Calculated properties

r2SCAN meta-GGA run on w-aluminum nitride, pair made of nitrogen-site carbon and aluminum-site magnesium (C_N–Mg_Al), in its lowest form at each charge (remark: the spin is unsure; not checked against measurements) finished: transition level ε(0/-) measured from the VBM = 0.80 eV, pressure coefficient of the (0/-1) charge transition level with respect to the valence band edge = 0 meV/GPa, d[E_C − ε(0/-1)]/dP = 42 meV/GPa
PBEsol + transition-state theory with r2SCAN vibrations run on the Si adatom on Si-terminated C49 ZrSi2(130), ideal cut, lowest-energy termination (remark: the same calculation in r2SCAN missed its lab check on pure metals' adatoms; a lower path may exist; this ideal face wouldn't be stable in equilibrium) finished: log10 D_defect (cm²/s) at 300 °C, ∥ [001] = -8.0
r2SCAN ΔSCF on r2SCAN+rVV10 geometries run on amorphous Si3N4 with 4.3 NH2 and 4.3 NH per nm², C atom (in a molecule with no bond to the surface; bonded to 2 H, O and C) of intact adsorbed EtOH, coverage 0.86 per nm² (remark: its lab check passed, but had no case like this; one small patch, and a learned potential made the glass; the surface is metastable, as it has a lower form) finished: C 1s core-level binding energy (CLBE, from the surface's pre-adsorption vacuum level, aligned to one measured peak) = 290.84 eV
r2SCAN meta-GGA run on a-In–Ga–Zn–O with cation ratio In:Ga:Zn = 2:1:2, O atom (bonded to 1 In, 1 Ga and 2 Zn; 3.26 Å from the defect) at an O vacancy holding one H (charge +1; as H on metal; the missing O was bonded to 1 Ga and 3 Zn; nearest metals Zn at 2.0 Å, Zn at 2.2 Å, Ga at 2.3 Å, Zn at 2.7 Å and Zn at 3.3 Å) (remark: such values missed their lab check; a learned potential made the glass) finished: NQCC C_Q for ¹⁷O = -2.69 MHz, quadrupolar asymmetry parameter η_Q = 0.81
binary-encounter-Bethe (BEB) theory on G0W0 levels//ωB97X-D3(BJ) run on gaseous SiF2ClBr, name: bromochlorodifluorosilane (remark: not checked against measurements) finished: electron-impact total ionization cross section (TICS) at 100 eV = 11.1 Å², electron-impact total ionization cross section (TICS) at 200 eV = 9.06 Å², electron-impact total ionization cross section (TICS) at 500 eV = 5.46 Å², electron-impact total ionization cross section (TICS) at 1000 eV = 3.35 Å²
HSE06 on r2SCAN+rVV10 geometries run on polar orthorhombic Hf0.5Zr0.5O2 (space group Pca2_1) with 6.25% of the cations replaced by Sr and 6.25% by W, stress-free, one quasi-random Hf14Zr14Sr2W2O64 cell, uniform polarization reversal through the tetragonal structure (remark: not checked against measurements) finished: polarization switching barrier = 17.4 meV per formula unit
r2SCAN+rVV10//rev-vdW-DF2 run on decomposition of surface-bound SiCl2N(CH3)2 to surface-bound N(CH3)2 and SiCl2 on silicon-terminated Mo5Si3(110) (remark: not checked against measurements) finished: ΔE of reaction with adsorbates at infinite separation = -0.49 eV
DD-PBE0 on HSE06 geometries run on m-zirconia, pair made of zirconium-site germanium and zirconium-site lanthanum (Ge_Zr–La_Zr), charge 0, spin 1/2, about C1 symmetry, nucleus: O with 3 Zr at 2.13 to 2.18 Å and 1 O at 2.15 Å, with the most spin (remark: a lower, rearranged state exists) finished: isotropic part of the ¹⁷O hyperfine tensor = -61.8 MHz, electron–nuclear dipolar coupling constant T for ¹⁷O (A∥ = A_iso + 2T) = -88.5 MHz, electric quadrupole interaction constant eQV_zz/h of O-17 = -8.03 MHz, spin-up minus spin-down electron count in the atom's Voronoi cell = 0.545 electrons
r2SCAN+rVV10 run on a Se vacancy near the interface of amorphous Al2O3 on monolayer WSe2, 1.6 Å into the monolayer WSe2 from interface 1, at a site bonded to 3 W (remark: one site in one model; includes a wider rearrangement of the stack; the same calculation in HSE06 missed its lab check) finished: effective U for charge state -1 = 0.60 eV
RPBE//rev-vdW-DF2 run on reaction AlH2(N(CH3)3)* → AlH2* + N(CH3)3* on Al/Cu-terminated θ-CuAl2(101) finished: activation energy (E_a) relative to the adsorbed reactant state = 0.70 eV
harmonic transition-state theory on rev-vdW-DF2 run on Ti(CH3)Cl3* → Ti(CH3)Cl2* + Cl* on the Al-terminated Al3Ti(110) surface (remark: this method missed its lab check on barriers) finished: log10(k_f/s⁻¹) at 200 °C = 7.7, log10(k_f/s⁻¹) at 300 °C = 8.7, log10(k_f/s⁻¹) at 400 °C = 9.5, log10 of the reverse reaction rate per site in s⁻¹ at unit coverages and 300 °C = 11.3, log₁₀ of the surface reaction probability per collision from the gas phase at 300 °C = 0.0
ωB97M-V//r2SCAN+rVV10 run on LiF surface with (100) orientation, ligand transfer F* + BBr3 → Br* + BFBr2, which hands Br to a top Li atom (originally bonded to 5 F), 1.18 nm² cell (remark: r2SCAN+rVV10 missed its lab check on barriers; a lower path may exist; a more strongly bound state lies off this path; the saddle may be that of another motion) finished: overall barrier including desorption (largest rise from any state to a later one) = 0.50 eV